[WC] BiCaO2I (Cmcm, No. 63): computed band gap Eg = 2.78 eV
[r2SCAN meta-GGA] Ga2Al3 (R-3m): computed band gap Eg = 0.00 eV
[optB88-vdW] Ti5GeSi2 (Ama2), Hf substituting for Ti (site 4 of 5), 1 in 20: electronic density of states near the Fermi level (within about 0.4 eV) = 0.713 states/eV per atom
[DFT-LDA] InGeO3 (10-10) surface (P-31m, No. 162), 9.2 Å film: ionization potential (IP) = 5.85 eV
[HSE06 hybrid DFT] RhHfAs (Pnma, No. 62), neutral boron at an interstitial site, 24-atom cell, from the pure elements (remark: doubtful: it includes the strain energy of another functional's geometry): E_form = 2.89 eV
[DFT (PBEsol)] SrTiO3 (P21/m), (100) surface, 16.1 Å film: E_surf = 0.96 J m-2
[DFT (PBEsol)] MgGeP2 (I-42d, No. 122), substitutional silver impurity at the magnesium site, 10% Ag (remark: doubtful): net magnetic moment of the simulation cell (spin only) = 0.295 μB, maximum local spin moment = 0.036 μB
[SOGGA] AlIn2La6 (P31m, No. 157), neutral indium monovacancy, 27-atom cell: electronic density of states near the Fermi level (within about 0.4 eV) = 1.266 states/eV per atom